First-principles data

We ran r2SCAN on Ti4Ru6Bi2SbAs (Cm) (-3% biaxial strain in the (001) plane, other dimensions held) and found that its strain-induced change in total energy is 45.52 meV per atom and its average in-plane normal stress (+ tensile, − compressive) is -14.98 GPa.

We ran PBEsol on barium lead telluride (BaPbTe₂) (P4/mmm, tetragonal) and found that its lowest Γ-point phonon frequency excluding acoustic modes (imaginary reported as negative) is -41.45 1/cm.

When gallium gold oxide (Ga₃AuO₆) (P-1, triclinic) is calculated with PBEsol, the mean atomic volume is 10.9 Å3/atom.

We ran PET-OMat-S (machine-learned potential) on the Mo-Ir-Pt compound Mo₂IrPt₅ (Amm2, orthorhombic) (-1% biaxial strain in the (001) plane) and found that its strain-induced change in total energy is 4.373 meV per atom and its average in-plane normal stress (+ tensile, − compressive) is -4.591 GPa.